Simulation summary

1. NdPd₂Si₂ (I4/mmm), under biaxial strain of +2.4% in the (001) plane: PBEsol (remark: doubtful: the run may have ended in a false, metastable or unconverged electronic or spin state) magnetic moment per atom 0.7 μB/atom